Calculated properties

r2SCAN+rVV10 run on Mn2Ni2Be [I4/mmm] finished: maximum local magnetic moment = 3.54 μ_B, saturation magnetization = 0.00 T, abs((N_↑ − N_↓)/(N_↑ + N_↓)) at E_F = 0.0 %
HSE06 hybrid DFT run on NaPF₆ [R3̄] finished: calculated bandgap = 9.7 eV